Simulation summary

We ran DFT-PBE on RuNi2Si6 (P-3m1) and found that its lattice parameter a is 3.883 angstrom, its cell parameter along the c axis is 9.637 angstrom, its ρ_calc is 5.106 g/cm3, its mean nearest-neighbor separation is 2.370 angstrom, its minimum distance from Si to its nearest neighbors is 2.339 angstrom and its largest Si–ligand distance in the first coordination shell is 2.886 angstrom. We ran HSE06@PBE on ordered Al0.5Ga0.5BN2 (Amm2) (uniaxial strain ∥ [001]: +2%) and found that its calculated bandgap is 4.30 eV.